Computed values

formula, symmetry, case, method, result
trigonal AlBN2, P3m1, "-2.4% biaxial strain in the (0001) plane, other dimensions held", PBE, strain energy 18.23 meV per atom; average in-plane stress (tensile positive) -15.31 GPa
tetragonal Ga3AsSb2, I-4m2, "+2.4% uniaxial strain along [001], other dimensions held", r2SCAN, strain energy 4.177 meV per atom; uniaxial stress (tension positive) 2.167 GPa
zinc-blende ZnSe, F-43m, -0.5% biaxial strain in the (001) plane, PBE, strain energy 0.383 meV per atom
Sr2ZnMoO6, Fm-3m, "+2.25% biaxial strain in the (110) plane, other dimensions held", PBEsol, strain energy 11.92 meV per atom; average in-plane stress (tensile positive) 6.832 GPa
orthorhombic ordered PbZr0.5Ti0.5O3, Amm2, -1% uniaxial strain along [010], PET-OMat-S (machine-learned potential), strain energy 0.540 meV per atom; uniaxial stress (tension positive) -1.181 GPa
NbWMo2, Cmm2, +1.5% uniaxial strain along [100], PET-OMat-S (machine-learned potential), strain energy 3.582 meV per atom; uniaxial stress (tension positive) 4.622 GPa
monoclinic cobalt tantalate (CoTa2O6), C2/m, -0.8% biaxial strain in the (001) plane, CHGNet 0.3.0 (machine-learned potential), strain energy 1.003 meV per atom; average in-plane stress (tensile positive) -1.638 GPa
TiMoCo6, P-6m2, +1.2% biaxial strain in the (0001) plane, MACE-MPA-0 (machine-learned potential), strain energy 4.141 meV per atom; average in-plane stress (tensile positive) 4.684 GPa